Formula & Symmetry & Method & Remark & Result & observed \\
\hline
Mg (0001)/hexagonal MoS₂ (0001) interface & - & r2SCAN+rVV10 & this method failed a lab check: work of separation & work of separation 0.68 J/m² & - \\
TiS/3C-SiC (100) interface & - & r²SCAN & - & interface energy 2.29 J/m² & - \\
hexagonal CdS (101̄0)/ZnTe (100) interface & - & r2SCAN+rVV10 with HSE06 band edges & - & valence offset (film less substrate) -1.13 eV; conduction offset (film less substrate) -0.97 eV & - \\
crystalline Ta/a-HfO₂ & - & r²SCAN & a learned potential made the glass & work function of the parted electrode 4.710 eV; unrelaxed work of separation 3.428 J/m² & - \\
a-Ga₀.₇In₀.₃O₁.₀₉N₀.₂₇/GaN & - & dielectric-dependent PBE0 & a learned potential made the glass & calculated insulator gap 2.667 eV & - \\
AuSn (101̄0)/rhombohedral MoS₂ (0001) Schottky contact & - & r2SCAN+rVV10 with HSE06 band edges & this method failed a lab check: a barrier's change between two metals on one substrate & electron barrier 0.42 eV; hole barrier 0.99 eV & - \\
Ta₂C/InP (110) interface & - & r2SCAN with HSE06 band edges & this method failed its lab check & electron barrier 0.18 eV; hole barrier 1.16 eV & - \\
InGaSb2 & P-4m2 & HSE06 & - & calculated band gap with spin-orbit coupling 0.12 eV & Ga0.5In0.5Sb (alloy, F-43m): band gap = 0.43 eV \\
CaPb₃/CdS (0001̄) interface & - & r²SCAN & - & interface energy -1.20 J/m² & - \\
β-W (110)/Te (101̄0) Schottky contact & - & r2SCAN+rVV10 with HSE06 band edges & this method failed a lab check: a barrier's change between two metals on one substrate & electron barrier 0.38 eV; hole barrier 0.04 eV & - \\
In₀.₄₃₇₅Ga₀.₅₆₂₅As₀.₂₅P₀.₇₅/In₀.₃₁₂₅Ga₀.₆₈₇₅As interface, (001) orientation, at the in-plane lattice constant of InP & - & HSE06 + SOC & - & electron barrier from the first layer into the second -0.357 eV; hole barrier from the first layer into the second -0.217 eV; calculated first layer's gap 1.162 eV; calculated second layer's gap 0.589 eV & - \\
hexagonal NbN (101̄0)/HfSe₃ (001) Schottky contact & - & r2SCAN+rVV10 with HSE06 band edges & this method failed a lab check: a barrier's change between two metals on one substrate & electron barrier 0.41 eV; hole barrier 0.42 eV & - \\